a-InGaZnO4 surface, OH coverage 6.9 nm⁻², reaction O-InCl2* + H2O → O-InCl(OH)* + HCl (co-reactant's ligand exchange; following O-H* + InCl3 → O-InCl2* + HCl; the grafted In is bonded to three O of the surface), 1.16 nm² supercell
functional: rev-vdW-DF2//r²SCAN+rVV10
remark: r2SCAN+rVV10 missed its lab check on barriers; a higher saddle may lie on the way; a lower path may exist; no saddle was found; one patch of a glass that a learned potential made
activation energy from the adsorbed state: 1.48 eV

amorphous SiO2 with 4.1 OH per nm², inhibitor layer of benzaldehyde (bound by benzaldehyde + H* → C7H7O*), 1.45 nm² cell
functional: r²SCAN+rVV10
remark: this method missed its lab check on layers' densities and losses; one patch of a glass that a learned potential made; the slab has a lower form; this layer may not form
number of molecules per unit area at saturation (until sites run out or further molecules gain over 0.5 eV less than the first): 3.4 molecules per nm²